DFT results

Formula & Symmetry & Case & Method & Fractional contribution of the wave-like channel to κ_ph at T = 300 K from the BTE using a machine-learning potential (MLP) [%] & Four-phonon scattering fraction for heat-carrying phonons at 300 K (BTE, MLIP) [%] & Cutoff MFP giving half of the total lattice thermal conductivity at 300 K by the BTE with a machine-learned force field [nm] & aa component of the lattice thermal conductivity tensor at 300 K (phonon Boltzmann equation, ML interatomic potential) [W m⁻¹ K⁻¹] & Lattice thermal conductivity along the b axis at 300 K from the Boltzmann transport equation with a machine-learning potential [W m⁻¹ K⁻¹] & Lattice contribution to the c-axis thermal conductivity at 300 K from Boltzmann transport theory with a machine learning potential (MLP) [W m⁻¹ K⁻¹] \\
\hline
BaLaAuTe3 & Pnma & temperature: 300 & Boltzmann equation in PET-MAD, on a structure that the potential relaxed and DFT didn't & 37.44 & 15.0 & 3.8 & 0.38 & 0.59 & 0.29 \\